First-principles data

AlGaSb2O8 in P2, #3 by PBEsol → Hill shear modulus 105.7 GPa, VRH Young's modulus 270.0 GPa, highest Γ-point phonon frequency of the simulation cell 760.9 cm-1, E_mix (ref. AlSbO4 and GaSbO4, both P2/c) 3.110 meV atom⁻¹, Poisson's ratio (Hill) 0.277, polycrystalline longitudinal sound velocity 7.402 km/s
AlTe in Fm-3m, #225, +1.5% [001] uniaxial strain by vdW-DF-C09 → min. optical phonon freq. at Γ (imag. as negative) 88.72 cm-1
Hf2Au3Li in P4mm, #99 by OFR2 → D(E) averaged from about 0.2 eV below to about 0.2 eV above E_F 0.531 states/eV per atom
BaSc2Ag3 in P4/mmm by HSE06 → calculated bandgap energy 0.00 eV
Li2MgGeS2Se2 in C2, #5 by PET-OMAD-S (machine-learned potential) (remark: without LO-TO splitting) → maximum zone-center phonon frequency (no LO-TO splitting) 392 cm-1
HfS in I41md, #109 by MS1 → atomic volume 16.9 Å³/atom
LiAl3As2Se2 in P-4m2, #115 by r²SCAN → calculated bandgap energy 2.26 eV
ZrTa3Si4Te4 in I4mm, #107 by HSE06+D3(BJ) → min. optical phonon freq. at Γ (imag. as negative) 78.37 cm-1